Calculated properties

Q: What does rev-vdW-DF2//r2SCAN+rVV10 give for the reaction Ru(acac)2(CO)2 → Ru(acac)(CO)2* + acac* (Ru(acac)2(CO)2 = bis(acetylacetonato)dicarbonylruthenium) on non-crystalline TiO2 with 4.1 surface OH groups per square nanometer (slab cell with a surface area of 1.46 nm²) (remark: not checked against measurements; one patch of a glass that a learned potential made)?
A: The ΔEr for forming the adsorbed products from the non-interacting reactants, with the surface annealed is -0.67 eV.

Task: estimate the optB88-vdW//r2SCAN+rVV10 result for the reaction MoO2Br2 → MoO2Br* + Br* on bare cubic TaN(100), distorted (1.54 nm² cell) (remark: not checked against measurements; a structure isn't fully relaxed; its electronic state is in doubt; other bonds change too; the ideal slab's distortion is peculiar to this cell).
Answer: ΔEr for forming the adsorbed products from the non-interacting reactants, with the surface annealed -5.68 eV

Task: estimate the HSE06-D3(BJ)//r2SCAN+rVV10 result for the reaction [C6H6N]* + MoO2Cl2 → Cl* + [C6H6N]MoO2Cl at a full inhibitor layer of aniline (bound by aniline + NH2* → C6H6N* + NH3; 3.8 per nm²) on aminated (001) surface of monoclinic HfO2 with bridging NH2 and OH densities of 3.8 and 3.8 nm⁻², respectively (slab cell with a surface area of 1.06 nm²) (remark: not checked against measurements; the slab has a lower form).
Answer: reaction energy before product desorption, relative to the separated reactants -0.44 eV and E(separated products) − E(separated reactants) 0.74 eV

Q: What does optB88-vdW//r2SCAN+rVV10 give for the reaction Ru(PhEt)(Et-chd) → Ru(PhEt)* + Et-chd (with further changes of bonds; Ru(PhEt)(Et-chd) = (1-ethyl-1,4-cyclohexadiene)(ethylbenzene)ruthenium) on TiN(111) with a full monolayer of O at the next-layer N lattice sites and 1/3 ML H bonded to O (slab cell with a surface area of 0.93 nm²) (remark: not checked against measurements; other bonds change too)?
A: The E(separated products) − E(separated reactants) is 0.21 eV.

Q: What does r2SCAN+rVV10 give for the reaction Ru(EtCp)2 → Ru(EtCp)* + EtCp* (Ru(EtCp)2 = bis(ethylcyclopentadienyl)ruthenium) on 0.50 ML O/W(110) in the (2×1) phase (3-fold hollow sites) (slab cell with a surface area of 1.13 nm²) (remark: not checked against measurements)?
A: The ΔEr for forming the adsorbed products from the non-interacting reactants, with the surface annealed is -1.91 eV.

Task: estimate the ωB97M-V//r2SCAN+rVV10 result for the reaction CoCp(CO)2 → Co(C5H5)(CO)* + CO (CoCp(CO)2 = dicarbonyl(cyclopentadienyl)cobalt) at a full inhibitor layer of acetic acid (bound by AcOH + OH* → C2H3O2* + H2O; 3.4 per nm²) on non-crystalline SiO2 with 4.1 surface OH groups per square nanometer (slab cell with a surface area of 1.45 nm²) (remark: not checked against measurements; one patch of a glass that a learned potential made; the slab has a lower form).
Answer: reaction energy before product desorption, relative to the separated reactants 1.09 eV and E(separated products) − E(separated reactants) 1.25 eV

Q: What does r2SCAN+rVV10 give for the reaction C5H14NSi* → CH2* + C4H12NSi* at a full inhibitor layer of (dimethylamino)trimethylsilane (bound by SiMe3(NMe2) → SiC5H14N* + ½ H2; 1.9 per nm²) on clean (110) facet of Cu (slab cell with a surface area of 1.08 nm²) (remark: this method missed its lab check on layers' densities and losses; the products may lie far above their lowest places)?
A: The reaction energy to the adsorbed products is 1.19 eV.

Q: What does rev-vdW-DF2//r2SCAN+rVV10 give for the reaction O-H* + HfCp(OMe)3 → O-Hf(C5H5)(OMe)2* + MeOH (HfCp(OMe)3 = (cyclopentadienyl)trimethoxohafnium) on disordered RuO2 layer on Ru(0001), with 3.8 OH per nm² (a model of ruthenium's native oxide) (1.57 nm² cell) (remark: not checked against measurements; its electronic state is in doubt; one patch of a glass that a learned potential made; the path is probably at a poor site)?
A: The E(separated products) − E(separated reactants) is -0.43 eV and the reaction energy from the separated reactants to the separated products, with the surface annealed is -0.86 eV.

Task: estimate the rev-vdW-DF2//r2SCAN+rVV10 result for the reaction [C4H9S]* + MoCl5 → Cl* + [C4H9S]MoCl4 at a full inhibitor layer of butanethiol (bound by BuSH + OH* → C4H9S* + H2O; 5.8 per nm²) on hydroxylated (0001) surface of hexagonal La2O3 with 10.0 OH groups per nm² (slab cell with a surface area of 1.20 nm²) (remark: not checked against measurements; other bonds change too; the slab has a lower form; the surface has many forms, and lower ones may exist).
Answer: reaction energy before product desorption, relative to the separated reactants -1.54 eV and E(separated products) − E(separated reactants) -0.87 eV

Task: estimate the r2SCAN+rVV10 result for the reaction [C4H9S]* + MoO2Cl2 → Cl* + [C4H9S]MoO2Cl* at a full inhibitor layer of butanethiol (bound by BuSH + OH* → C4H9S* + H2O; 3.0 per nm²) on hydroxylated monoclinic ZrO2(-111), with 4.5 bridging OH per nm² (1.33 nm² cell) (remark: not checked against measurements).
Answer: E(separated products) − E(separated reactants) 0.10 eV

Q: What does rev-vdW-DF2//r2SCAN+rVV10 give for the reaction Co(C5H5)* + H2 → CoH* + CpH on amorphous Al2O3 with 7.2 OH per nm² after the reaction O-H* + CoCp2 → O-Co(C5H5)* + CpH (slab cell with a surface area of 1.11 nm²) (remark: not checked against measurements; its electronic state is in doubt; one patch of a glass that a learned potential made; the precursor's own reaction is doubtful; the reference surface isn't in its lowest form; the reference surface relaxed to a lower form; the slab has a lower form; the surface rearranged as it relaxed)?
A: The reaction energy before product desorption, relative to the separated reactants is 0.04 eV, the E(separated products) − E(separated reactants) is 1.12 eV and the desorption energy of the gaseous by-product is 1.08 eV.

Q: What does HSE06-D3(BJ)//r2SCAN+rVV10 give for the reaction Mo(CO)2(NO)* + H2 → MoH(CO)2(NO)* + H* (with that H on an atom that held the fragment) on amorphous WO3 with 4.1 OH per nm² (a model of tungsten's native oxide), carrying the product of O-H* + Mo(MeCp)(CO)2(NO) → O-Mo(CO)2(NO)* + MeCpH (slab cell with a surface area of 1.46 nm²) (remark: not checked against measurements; one patch of a glass that a learned potential made; the path was followed in a higher electronic state; the precursor's own reaction is doubtful)?
A: The reaction energy before product desorption, relative to the separated reactants is 0.95 eV.

Task: estimate the HSE06-D3(BJ)//r2SCAN+rVV10 result for the reaction N-H* + Ru(tmm)(CO)3 → N-Ru(CO)3(tmm·H)* (Ru(tmm)(CO)3 = tricarbonyl(trimethylenemethane)ruthenium) at a full inhibitor layer of phenol (bound by phenol → C6H5O* + H*; 1.7 per nm²) on amorphous Si3N4 surface with 4.3 NH2 nm⁻² and 4.3 NH nm⁻² (slab cell with a surface area of 1.16 nm²) (remark: not checked against measurements; its edge-sharing tetrahedra may be unusually reactive; one patch of a glass that a learned potential made; the slab has a lower form).
Answer: reaction energy before product desorption, relative to the separated reactants 0.15 eV

Q: What does r2SCAN+rVV10 give for the reaction HfCp(NMe2)3 → Hf(C5H5)(NMe2)2* + NMe2* (HfCp(NMe2)3 = (cyclopentadienyl)tris(dimethylamido)hafnium) on 0.50 ML O/Mo(110) in the (2×1) phase (3-fold hollow sites) (slab cell with a surface area of 1.12 nm²) (remark: not checked against measurements)?
A: The ΔEr for forming the adsorbed products from the non-interacting reactants, with the surface annealed is -2.61 eV.

Q: What does r2SCAN+rVV10 give for the reaction Ge-H* + HfCp(NMe2)3 → Ge-Hf(C5H5)(NMe2)2* + HNMe2 (HfCp(NMe2)3 = (cyclopentadienyl)tris(dimethylamido)hafnium) on Si0.5Ge0.5(100)(2×1) at 1 ML H coverage (one H on each dimer atom) (slab cell with a surface area of 1.22 nm²) (remark: not checked against measurements; one random arrangement of the alloy)?
A: The reaction energy before product desorption, relative to the separated reactants is -0.96 eV, the E(separated products) − E(separated reactants) is -0.48 eV and the desorption energy of the gaseous by-product is 0.48 eV.

Task: estimate the HSE06-D3(BJ)//r2SCAN+rVV10 result for the reaction O-H* + Mo(MeCp)(CO)2(NO) → O-Mo(CO)2(NO)* + MeCpH (Mo(MeCp)(CO)2(NO) = dicarbonyl(methylcyclopentadienyl)(nitrosyl)molybdenum) on non-crystalline Ta2O5 with 4.7 surface OH groups per square nanometer (slab cell with a surface area of 1.27 nm²) (remark: not checked against measurements; one patch of a glass that a learned potential made; the slab has a lower form).
Answer: E(separated products) − E(separated reactants) -0.36 eV and reaction energy from the separated reactants to the separated products, with the surface annealed -0.68 eV

Q: What does rev-vdW-DF2//r2SCAN+rVV10 give for the reaction Ge-H* + MoF6 → Ge-F* + MoHF5 on Ge(100)-(2×1):H with one H per dimer atom (slab cell with a surface area of 1.28 nm²) (remark: not checked against measurements)?
A: The reaction energy before product desorption, relative to the separated reactants is 0.25 eV, the E(separated products) − E(separated reactants) is 0.90 eV and the desorption energy of the gaseous by-product is 0.65 eV.

Task: estimate the ωB97M-V//r2SCAN+rVV10 result for the reaction O-[C3H9Si]* + Hf(NMe2)4 → O-Hf(NMe2)3* + [C3H9Si]NMe2 (Hf(NMe2)4 = tetrakis(dimethylamido)hafnium) at a full inhibitor layer of (dimethylamino)trimethylsilane (bound by SiMe3(NMe2) + H* → SiC3H9* + C2H7N; 2.5 per nm²) on NH2/OH/NH-terminated amorphous Si2N2O (1.7, 3.4 and 3.4 groups/nm², respectively) (slab cell with a surface area of 1.18 nm²) (remark: not checked against measurements; its edge-sharing tetrahedra may be unusually reactive; one patch of a glass that a learned potential made; the slab has a lower form).
Answer: reaction energy before product desorption, relative to the separated reactants 0.94 eV and E(separated products) − E(separated reactants) -0.36 eV

Q: What does rev-vdW-DF2//r2SCAN+rVV10 give for the reaction MoCl5 → MoCl4* + Cl* at a full inhibitor layer of pyridine (bound by pyridine → C5H4N* + H*; 2.0 per nm²) on OH-terminated a-MoO3 (4.1 OH/nm²) as a model for molybdenum native oxide (slab cell with a surface area of 1.46 nm²) (remark: not checked against measurements; a surface atom is drawn up, over an unknown barrier; its electronic state is in doubt; may be too low, as electrons probably enter the slab's coarsely sampled conduction band; one patch of a glass that a learned potential made)?
A: The reaction energy before product desorption, relative to the separated reactants is -2.27 eV.

Task: estimate the optB88-vdW//r2SCAN+rVV10 result for the reaction Al(iBu)3 → C12H26Al* + H* (by C-H scission; Al(iBu)3 = triisobutylaluminium) at a full inhibitor layer of butanethiol (bound by BuSH → C4H9S* + ½ H2; 5.7 per nm²), less one molecule per cell, on bare Ru(0001) (1.57 nm² cell) (remark: not checked against measurements).
Answer: reaction energy before product desorption, relative to the separated reactants -0.18 eV

Q: What does rev-vdW-DF2//r2SCAN+rVV10 give for the reaction C4H9S* + H2 → BuSH + H* at a full inhibitor layer of butanethiol (bound by BuSH + OH* → C4H9S* + H2O; 5.7 per nm²) on (0001) surface of wurtzite CoO bearing 5.7 bridging OH groups per square nanometre, representing cobalt native oxide (slab cell with a surface area of 1.40 nm²) (remark: r2SCAN+rVV10 missed its lab check on layers' densities and losses; the reference surface relaxed to a lower form; the surface rearranged as it relaxed; this method nearly closes the oxide's gap)?
A: The E(separated products) − E(separated reactants) is 1.50 eV.

Q: What does RPBE//r2SCAN+rVV10 give for the reaction C2H5O* → C2H5* + O* at a full inhibitor layer of ethanol (bound by EtOH → C2H5O* + H*; 5.1 per nm²) on clean TiSi2(001) with the C54 structure (slab cell with a surface area of 1.57 nm²) (remark: r2SCAN+rVV10 missed its lab check on layers' densities and losses; other bonds change too; the products may lie far above their lowest places; the slab has a lower form)?
A: The reaction energy to the adsorbed products is 0.45 eV.

Task: estimate the RPBE//r2SCAN+rVV10 result for the reaction Ru(chd)(CO)3 → Ru(chd)(CO)2* + CO* (Ru(chd)(CO)3 = tricarbonyl(1,3-cyclohexadiene)ruthenium) on clean (0001) facet of Co (slab cell with a surface area of 0.84 nm²) (remark: not checked against measurements; a structure isn't fully relaxed).
Answer: ΔEr for forming the adsorbed products from the non-interacting reactants, with the surface annealed -0.78 eV

Task: estimate the r2SCAN+rVV10 result for the reaction Si-H* + Mo(NtBu)2(NMe2)2 → Si-Mo(NtBu)2(NMe2)* + HNMe2 (Mo(NtBu)2(NMe2)2 = bis(tert-butylimido)bis(dimethylamido)molybdenum) on Si(100)-(2×1):H with one H per dimer atom (slab cell with a surface area of 2.36 nm²) (remark: not checked against measurements).
Answer: E(separated products) − E(separated reactants) -0.42 eV